First-principles data

r2SCAN meta-GGA predicts that a neutral vacancy on the In sublattice (VIn) in tetragonal Sc$_4$Ru$_3$In (P4/mmm, #123) (32-atom cell) has a density of states within about 0.4 eV of the Fermi level of 0.545 states/eV per atom.

WC gives a Ru substitutional on Co (RuCo) in orthorhombic CoNiSi$_4$ (Pmmn, #59) (1 in 4) a density of states within about 0.4 eV of the Fermi level of 0.241 states/eV per atom.

DFT (PBEsol) predicts that tetragonal ordered Ta$_{0.375}$Nb$_{0.625}$ (P4/mmm, #123) has a density of states within about 0.4 eV of the Fermi level of 1.380 states/eV per atom.

r2SCAN meta-GGA predicts that a neutral vacancy on the Zr sublattice (VZr) (site 2 of 3) in tetragonal ordered Zr$_{0.875}$Ti$_{0.125}$N (P4/mmm, #123) (32-atom cell) has a density of states within about 0.4 eV of the Fermi level of 0.339 states/eV per atom.

r²SCAN+SOC gives Se substituting for As in Ag2ZnAsS4 (I-4) (1 in 4) (remark: doubtful: the cells may differ in a second way, such as a distortion that only some of them made, so their differences needn't come from the stated change) a density of states within about 0.4 eV of the Fermi level of 0.181 states/eV per atom.

HSE12s gives 2H-NbSe2 (P63/mmc) a density of states within about 0.4 eV of the Fermi level of 0.633 states/eV per atom.

r²SCAN+SOC predicts that a neutral vacancy on the Y sublattice (VY) (site 3 of 3) in monoclinic Y$_5$S$_6$ (C2/m, #12) (33-atom cell) has a density of states within about 0.4 eV of the Fermi level of 0.292 states/eV per atom.

SOGGA predicts that a neutral Pt-on-Zr antisite in ZrMnPt2 (P4/mmm) (32-atom cell) has a density of states within about 0.4 eV of the Fermi level of 0.578 states/eV per atom, a spin polarisation near the Fermi level of -65.48 %, a net spin moment of the cell of 26.5 μB and a largest spin moment on one atom of 3.378 μB.